Calculated properties

* gas-phase reaction HfCp2Cl2 + Si(OH)(NH2)3 → Hf(OSi(NH2)3)CpCl2 + CpH, second reactant: a molecular model of a silanol on nitride; surface modeled: silicon nitride: ωB97X-D3(BJ) d(Hf–O) of the new bond in the first product 1.92 angstrom, MBO(Hf–O) for the new bond in the first product 1.09, partial atomic charge (Hirshfeld) on Hf in product 1 0.64 e, r(H–C) for the bond formed in the second product 1.11 angstrom, Mayer bond order of the second product's new hydrogen–carbon bond 0.92
* single P-for-Mo substitution 5.0 Å under the terminating Si plane of tetragonal MoSi2(112): rev-vdW-DF2 (remark: this method missed its lab check on pure metals) P-on-Mo defect formation energy E_f (chemical potentials: gas-phase PH3 − 3/2 H2 for P, elemental solid for Mo) 4.10 eV
* methylated amorphous SiO2 (a model of SiOCH), with 2.8 Si-CH3 and 1.4 OH per nm², reaction O-H* + Ru(acac)2(CO)2 → O-Ru(acac)(CO)2* + Hacac (Ru(acac)2(CO)2 = bis(acetylacetonato)dicarbonylruthenium) at a full inhibitor layer of bis(dimethylamino)dimethylsilane (bound by SiMe2(NMe2)2 + H* → SiC4H12N* + C2H7N; 0.7 per nm²), 1.45 nm² cell, gas at 10 Pa: transition-state theory on rev-vdW-DF2//r²SCAN+rVV10 (remark: not checked against measurements; from a constrained structure, not a true saddle; one patch of a glass that a learned potential made; the slab may have a lower form; with estimated vibrations) log10(r_net / s⁻¹) per site at 150 °C, competing reactions neglected -14.8, log10(r_net / s⁻¹) per site at 250 °C, competing reactions neglected -11.5, log10(r_net / s⁻¹) per site at 350 °C, competing reactions neglected -9.6
* amorphous Al2O3 surface bearing 7.2 OH groups per nm², MoCl5 adsorbed on a full inhibitor layer of acetic acid (bound by AcOH + OH* → C2H3O2* + H2O; 5.4 per nm²), less one molecule per cell,, 1.11 nm² cell, gas at 10 Pa: transition-state theory on HSE06-D3(BJ)//r²SCAN+rVV10 (remark: not checked against measurements; one patch of a glass that a learned potential made; the reference layer relaxed to a lower form; the slab has a lower form; with estimated vibrations) log10(equilibrium coverage) of the molecularly adsorbed species at 400 °C, as a fraction of sites and with reactions neglected -6.1
* neutral Mn atom interacting with a neutral In atom in vacuum, lowest electronic state found, classical scattering by the repulsive part of the potential, by centre-of-mass energy: scalar-relativistic CCSD(T) (remark: not checked against measurements; less sure, as one determinant describes the pair poorly) transport cross-section σtr at E = 100 eV 4.49 Å², transport cross-section σtr at E = 300 eV 2.70 Å², transport cross-section σtr at E = 1000 eV 1.43 Å², transport cross-section σtr at E = 3000 eV 0.762 Å²
* sinoite (Si2N2O), Cu at the Si position (CuSi), charge -2, spin 1/2, about C1 symmetry: HSE N↑ − N↓ summed over all Cu atoms 0.76 electrons, N↑ − N↓ summed over all N atoms 0.17 electrons, N↑ − N↓ summed over all O atoms 0.05 electrons, N↑ − N↓ summed over all Si atoms 0.02 electrons
* LiNbO3 in R3c, LiNbO3-type structure, in tension along [0001], other stresses relaxed: r²SCAN (remark: past the first instability in r2SCAN) min. Li-O distance at max. stress (neighbors defined at zero strain) 1.98 angstrom, maximum Li–O bond length at peak stress (bonds as defined in the unstrained crystal) 2.57 angstrom, min. Nb-O distance at max. stress (neighbors defined at zero strain) 1.84 angstrom, maximum Nb–O bond length at peak stress (bonds as defined in the unstrained crystal) 2.44 angstrom
* the aqueous cleavage of the Si-N bond of Si(NHSiH3)(OSiH3)(OH)-NHSiH3 (a cluster model of silicon oxynitride) by F⁻, 3 further explicit waters, etchant at 1 mol/L, associative path: ωB97M-V/SMD//B3LYP-D4 (remark: this method missed its lab check) free energy of the pre-reaction complex with respect to the isolated reactants at 25 °C 24.5 kJ mol⁻¹, G(TS1) − G(separated reactants) for Si–F formation at 25 °C 40.8 kJ mol⁻¹, Gibbs free energy of the first intermediate (adduct) relative to the separated reactants at 25 °C 19.5 kJ mol⁻¹, free energy of the hydrogen-transfer transition state TS2 with respect to the isolated reactants at 25 °C 67.2 kJ mol⁻¹, ΔG of the second intermediate vs. separated reactants (adduct, 25 °C) 61.2 kJ mol⁻¹, relative Gibbs energy of TS3 (Si-N scission and H transfer, 25 °C, separated reactants = 0) 61.5 kJ mol⁻¹
* SiMe2Cl2 adsorbed on bare C54-TiSi2(001), coverage 0.64 per nm², intact: r²SCAN+rVV10 (remark: the thin slab distorts; the surface is metastable, as it has a lower form; at best metastable, as a reacted form is lower in r2SCAN+rVV10) shortest Cl-Ti bond length between adsorbate and surface 2.75 angstrom, largest change in Si–Cl bond distance upon adsorption 0.039 angstrom
* β-Si3N4(0001) with a NH2 coverage of 6.0 nm⁻² and a NH coverage of 6.0 nm⁻², etch step (*N)2SiF2 + CH2F2(g) → (*N)SiF3 + *N(CH2F) (CH2F2 breaking the Si-N back bond; once the site has reacted with 1 HF; the site also has a dative bond to *NH2), 1.50 nm² cell: r²SCAN+rVV10 Si-F separation at the saddle point (bond formed in the reaction) 1.80 angstrom, N-C separation at the saddle point (bond formed in the reaction) 2.44 angstrom, interatomic F-C distance in the activated complex (bond cleaved by the reaction) 2.15 angstrom, interatomic Si-N distance in the activated complex (bond cleaved by the reaction) 1.93 angstrom, ν_imag of the transition state (lower bound) 252 cm-1
* wurtzite InN in P63mc, P on N's site, neutral: HSE P-In bond length (3 nearest In atoms) 2.41 angstrom, P–In bond-stretching stiffness for each of the 3 In atoms closest to P 9.5 eV/Å², distance between P and its 4th closest In neighbour 2.44 angstrom, bond-stretching force constant k between P and its 4th closest In atom 8.4 eV/Å²
* bare Si(100), with buckled dimers (p(2×2)), C atom (bonded to 3 H and Si; one of 3 alike) of intact adsorbed SiHMe3, coverage 0.85 per nm²: r²SCAN ΔSCF on r²SCAN+rVV10 geometries (remark: not checked against measurements) core-level C 1s binding-energy shift (relative to C bonded to 3 H and Si in gaseous SiHMe3) -0.38 eV, initial-state part of the C 1s shift (relative to C bonded to 3 H and Si in gaseous SiHMe3) 1.34 eV, final-state (screening) part of the C 1s shift (relative to C bonded to 3 H and Si in gaseous SiHMe3) -1.72 eV
* HfCo3B2 in P6/mmm, r2SCAN structure: r²SCAN + SOC + Boltzmann transport with a constant relaxation time (remark: the same calculation in r2SCAN missed its lab check on Hall coefficients for a constant mean free path; the lattice has imaginary phonons at 295 K in one or more functionals; so anisotropic that a polycrystal's value can lie far from the mean) ordinary Hall coefficient for B ∥ a and ωcτ ≪ 1 at 295 K (RH < 0 for electrons) 1.11 ×10⁻¹⁰ m³/C, RH (ordinary, B → 0, B ∥ c, T = 295 K, negative if electron-like) -1.66 ×10⁻¹⁰ m³/C, orientation-averaged normal Hall coefficient at 295 K (low field, negative for n-type conduction) 0.189 ×10⁻¹⁰ m³/C
* amorphous indium gallium zinc oxide with an atomic ratio of In:Ga:Zn = 2:1:2, O atom (neighbours In at 2.08 Å (which has 4 O), In at 2.10 Å (6 O), In at 2.12 Å (6 O); 3.67 Å from the defect) at interstitial H (charge -1; as H on metal; nearest metals In at 1.8 Å, Zn at 1.8 Å, In at 3.0 Å, Zn at 3.1 Å and Zn at 3.2 Å): LAK ΔSCF on r²SCAN geometries (remark: not checked against measurements; a learned potential made the glass; usually not the lowest form at this charge; without the cell's charged background, about 0.2 eV higher per unit of positive charge) O 1s core-level shift (CLS) from the mean O binding energy in the pristine film -0.56 eV
* formation of the HfF⁺/NH2⁻ ion pair in electron collisions with free HfF(NH2) molecules: ωB97M-V//ωB97X-D3(BJ) (remark: not checked against measurements; the spin-orbit correction may lower a closed shell slightly too much; spin-contaminated) thermochemical reaction threshold ΔE(0 K) 10.86 eV
* Al3Sc in Pm-3m, free-standing (110) nanofilm (thickness 1.3 nm), 9 atomic layers, both faces Al-terminated: PBEsol on rescaled r²SCAN geometries (remark: this method missed its lab check on elements' work functions) WF 4.14 eV
* amorphous oxide of In and Ga in the atomic ratio 1:1, Ga atom (bonded to 5 O; to 4 O without the defect; 2.49 Å from the defect) at interstitial H (charge -1; as a hydroxyl; nearest metals Ga at 2.5 Å, Ga at 2.5 Å, Ga at 2.5 Å, In at 2.5 Å and Ga at 3.1 Å): LAK on r²SCAN geometries (remark: such values missed their lab check; a learned potential made the glass; metals trap two of the electrons, and in HSE06 such forms are almost never as stable as charge +1; includes a lasting rearrangement of the glass) ⁷¹Ga QCC (C_Q) 11.5 MHz
* C in Fd-3m, (110) surface, 18.9 Å slab, relaxed in the 1×1 cell, cut between atomic planes 1.26 Å apart, for the C atom 1.05 Å below the outermost atom: r²SCAN out-of-plane displacement Δz from the bulk site (positive outward) 0.03 angstrom, lateral atomic relaxation from the bulk-truncated position 0.03 angstrom, Bader charge 0.05 e, minimum C-C distance 1.474 angstrom
* reaction intermediate for cleavage of the Sn–O bond in Sn(OH)3-OSn(OH)3 (SnO2 cluster model) by HF in aqueous solution, 1 further explicit water, etchant at 1 mol/L, a path on which the metal first binds the new group; at this point: with the bond whole and a new group other than water on the metal: B3LYP-D4/C-PCM Sn-O bond distance (bond to the leaving group) 2.125 angstrom, new Sn–F bond length 2.013 angstrom, angle of the new bond relative to the bond to the leaving group 177 deg
* clean Rh(111) surface, N atom (bonded to O, and to 3 Rh of the surface) of intact adsorbed NO, coverage 1.01 per nm²: RPBE ΔSCF on r²SCAN+rVV10 geometries N 1s core-electron binding energy (CEBE) from EF on a scale anchored to one measured line 400.31 eV
* neutral H atom interacting with a neutral Xe atom in vacuum, lowest electronic state found, spin-unrestricted: scalar-relativistic r²SCAN ⟨S**2⟩ at r = 0.6 Å 0.75, ⟨S**2⟩ at r = 0.7 Å 0.75, ⟨S**2⟩ at r = 0.8 Å 0.75, ⟨S**2⟩ at r = 0.9 Å 0.75, ⟨S**2⟩ at r = 1 Å 0.75, ⟨S**2⟩ at r = 1.1 Å 0.75
* monoclinic ZrO2 in P21/c, Al on Zr's site next to interstitial H, charge -2, atom: Zr with 1 H at 1.96 Å and 7 O at 2.10 to 2.34 Å, 2.0 Å from the defect: r²SCAN ground-state partial charge on zirconium from Bader analysis 2.57 e, Zr Bader charge variation ΔQ with respect to the perfect lattice -0.09 e
* ZnInGaO4 in R3m, As at the Ga position (AsGa), ordered model, neutral, 1e20 defects/cm³: r²SCAN + T-matrix and Boltzmann transport (remark: this method missed its lab check; the real, disordered material conducts heat much less well; rough, as an atom is too loosely held to be harmonic) κL (⊥ c, 300 K) 17.9 W/(m·K), phonon thermal conductivity parallel to the c-axis at T = 300 K 14.6 W/(m·K)
* the gas-phase ion-pair formation e⁻ + Ru(EtCp)(CO) → Ru(CO)⁺ + EtCp⁻ + e⁻: PBE0-D3(BJ)//ωB97X-D3(BJ) (remark: not checked against measurements) thermochemical reaction threshold ΔE(0 K) 9.46 eV